Calculated properties

anatase TiO2 (I41/amd), N on O's site next to N on O's site / HSE06 (remark: N_O–N_O(+8) has rearranged away from the named sites; N_O–N_O(+8) may not be converged; N_O–N_O(+6) may not be converged; a level of N_O–N_O may be missing) / transition level above valence band (+8/+6): 0.80 eV / transition level below conduction band (+8/+6): 2.84 eV
4H-Ge, Sb_Ge center, 4f site at (1/3, 2/3, 0.16) / HSE06 / transition level above valence band (+1/0): 0.57 eV / transition level below conduction band (+1/0): 0.00 eV [lab value: Ge (diamond, Fd-3m): defect level below the conduction band = 0.01 eV (for Sb, donor); Ge (phase not stated): defect level below the conduction band = 9.6 meV (for Sb, 9 K, donor, optical absorption)]
trigonal ordered Mg₀.₅Cd₀.₅Se (P3m1, trigonal), V_Mg center / r2SCAN+rVV10 with HSE06 band edges / transition level above valence band (-1/-2): 1.33 eV / transition level below conduction band (-1/-2): 1.03 eV
BaSb2O6 (P-31m), O vacancy / r2SCAN with HSE06 band edges / transition level above valence band (+2/+1): 2.55 eV / transition level below conduction band (+2/+1): 2.27 eV / transition level above valence band (+1/0): 2.67 eV / transition level below conduction band (+1/0): 2.16 eV / transition level above valence band (0/-1): 4.45 eV / transition level below conduction band (0/-1): 0.38 eV